First-principles data

NaBi, (110) film, approximately 14 Å thick, {100} in cubic notation by WC => density of states within about 0.2 eV of the Fermi level 0.457 states/eV per atom
GaAlPSb (R3m) by DFT (PBE) (remark: doubtful) => density of states within about 0.2 eV of the Fermi level 0.029 states/eV per atom